Simulation summary

1. Hf5TiC5 in C2/m: r2SCAN shear modulus of elasticity 156 GPa, modulus of elasticity 378 GPa